Calculated properties

4H-SiC, complex of a Ga atom occupying a Si lattice site and a B atom occupying a Si lattice site (Ga<sub>Si</sub>–B<sub>Si</sub>), in its lowest form at each charge / HSE06 (remark: not checked against measurements) / transition level above valence band (0/-1): 0.53 eV / pressure coefficient of the transition level's height above the valence band (0/-1): -4 meV/GPa / pressure coefficient of the transition level's depth below the conduction band (0/-1): 7 meV/GPa
monoclinic HfO<sub>2</sub>, complex of a Nb atom occupying a Hf lattice site and a La atom occupying a Hf lattice site (Nb<sub>Hf</sub>–La<sub>Hf</sub>), in its lowest form at each charge / r²SCAN (remark: not checked against measurements) / transition level above valence band (+1/0): 0.02 eV / pressure coefficient of the transition level's height above the valence band (+1/0): 2 meV/GPa / pressure coefficient of the transition level's depth below the conduction band (+1/0): 3 meV/GPa
wurtzite GaN in P6<sub>3</sub>mc, no. 186, complex of a Mg atom occupying a Ga lattice site and a F atom occupying a N lattice site (Mg<sub>Ga</sub>–F<sub>N</sub>), in its lowest form at each charge / r²SCAN (remark: one charge would lose its carrier to a band; not checked against measurements) / transition level above valence band (+1/-1): 2.46 eV / pressure coefficient of the transition level's height above the valence band (+1/-1): -1 meV/GPa / pressure coefficient of the transition level's depth below the conduction band (+1/-1): 36 meV/GPa
monoclinic InGaZnO<sub>4</sub> in P2/m, no. 10, complex of a native O interstitial and a W atom occupying an In lattice site (O<sub>i</sub>–W<sub>In</sub>), with its cations ordered, on the In site with 6 O neighbours at a mean 2.19 Å, net spin 0 μB at charge +3 and 1 μB at charge +2, in a metastable form at charge +3 / HSE06 (remark: one charge is never the lowest (negative U)) / transition level above valence band (+3/+2): 1.78 eV / transition level below conduction band (+3/+2): 1.24 eV
Ir_i in amorphous MgAl<sub>2</sub>O<sub>4</sub>, mean over cells' lowest sites / HSE06 on r²SCAN geometries (remark: not checked against measurements; a learned potential made the glass) / transition level above valence band (+3/+2): 1.91 eV / transition level above valence band (+2/+1): 1.97 eV / transition level above valence band (+1/-1): 3.51 eV
cubic Y<sub>2</sub>O<sub>3</sub>, complex of an O-site vacancy and a Ge atom occupying an Y lattice site (V<sub>O</sub>–Ge<sub>Y</sub>), in its lowest form at each charge / DD-r²SCAN (remark: its two charges lie on unlike sites or axes; not checked against measurements) / transition level above valence band (+3/+1): 3.44 eV / pressure coefficient of the transition level's height above the valence band (+3/+1): 2 meV/GPa / pressure coefficient of the transition level's depth below the conduction band (+3/+1): 27 meV/GPa
Si2CN4 in Aea2, Br on N's site, on the 8b site with 1 C neighbours at a mean 1.21 Å / HSE06 (remark: the host's gap may be too narrow) / transition level above valence band (+2/0): 0.58 eV / transition level below conduction band (+2/0): 5.20 eV
an adatom of N on free-standing monolayer WSi2N4 / rev-vdW-DF2 (remark: an unsure charge correction; such values missed their lab check) / transition level above valence band (-1/-2): 2.25 eV / transition level below conduction band (-1/-2): -0.17 eV / transition level relative to the vacuum level (-1/-2): -3.10 eV
trigonal LiNbO<sub>3</sub>, Sr atom occupying a Nb lattice site (Sr<sub>Nb</sub>) / r²SCAN with HSE06 band edges (remark: the host's gap is unsure; the carriers probably lie mostly on the host's atoms) / transition level above valence band (+3/+1): 1.42 eV / transition level below conduction band (+3/+1): 3.62 eV / transition level above valence band (+1/-1): 1.65 eV / transition level below conduction band (+1/-1): 3.38 eV / transition level above valence band (-1/-3): 1.89 eV / transition level below conduction band (-1/-3): 3.14 eV
ordered Hf<sub>0.5</sub>Zr<sub>0.5</sub>O<sub>2</sub> in P-1, no. 2, Pd atom occupying a Zr lattice site (Pd<sub>Zr</sub>), an ordered alloy / r²SCAN with HSE06 band edges (remark: less sure for a partly filled d or f shell; a charge may not be stable; the host's gap may be too narrow) / transition level above valence band (0/-1): 2.46 eV / transition level below conduction band (0/-1): 2.92 eV / transition level above valence band (-1/-2): 2.53 eV / transition level below conduction band (-1/-2): 2.85 eV
diamond (carbon), manganese on a lattice site, net spin 1 μB at charge 0 and 0 μB at charge -1 / DD-r²SCAN / transition level above valence band (0/-1): 3.22 eV / transition level below conduction band (0/-1): 2.36 eV
Aurivillius-phase SrBi2Ta2O9 in Cmc21, In on Bi's site / DD-RSH-CAM (remark: a lower state may be missing) / transition level above valence band (0/-2): 3.86 eV / transition level below conduction band (0/-2): 0.57 eV
BN in F-43m, interstitial Zn / G₀W₀@r²SCAN + r²SCAN relaxation energies (remark: a lower state may be missing; the guest may have taken a host atom's site; not converged with the cell's size; the host's gap may be too narrow; not checked against measurements) / transition level above valence band (+2/0): 2.95 eV / transition level above valence band (0/-2): 5.55 eV
cubic ordered Mg<sub>0.75</sub>Cd<sub>0.25</sub>Te in P-43m, no. 215, B atom occupying a Te lattice site (B<sub>Te</sub>), an ordered alloy / HSE06 (remark: spin-orbit coupling matters here, and is left out; a charge may not be stable; the host's gap may be too narrow) / transition level above valence band (+4/+3): 0.07 eV / transition level below conduction band (+4/+3): 2.69 eV
c-Si, complex of S at a substitutional site and Bi at a substitutional site (S<sub>Si</sub>–Bi<sub>Si</sub>), in its lowest form at each charge / DD-r²SCAN / transition level above valence band (+1/0): 0.94 eV / pressure coefficient of the transition level's height above the valence band (+1/0): -5 meV/GPa / pressure coefficient of the transition level's depth below the conduction band (+1/0): -12 meV/GPa
rhombohedral Bi<sub>2</sub>Se<sub>3</sub> in R-3m, no. 166, Sn atom occupying a Se lattice site (Sn<sub>Se</sub>), on the 6c site with 3 Bi neighbours at a mean 2.85 Å / r²SCAN+rVV10 with HSE06 band edges (remark: spin-orbit coupling matters here, and is left out; this method missed its lab check) / transition level above valence band (+4/+3): 0.49 eV / transition level below conduction band (+4/+3): 0.32 eV / transition level above valence band (0/-1): 0.67 eV / transition level below conduction band (0/-1): 0.14 eV